Calculated properties

We ran r²SCAN+rVV10 on a surface O atom (bonded to Ge, and to Ta of the adsorbate; level with the adsorbate-free surface's top heavy atom) beside the adsorbed product of the step O-H* + Ta(NMe2)5 → O-Ta(NMe2)4* + HNMe2 on Ge(100)-(2×1), with one OH and one H on each dimer, and every OH on the same side of the row (coverage 0.78 per nm²) (remark: the product may have lower forms) and found that its bond distance R(O–Ge) is 1.75 angstrom and its r(O_surf–Ta_ads) is 1.96 angstrom.